Ni<sub>3</sub>Ga<sub>2</sub>Sb<sub>2</sub> (C2/m) / MACE-MPA-0 (machine-learned potential) (remark: without LO-TO splitting) / maximum zone-center phonon frequency (no LO-TO splitting): 214 cm-1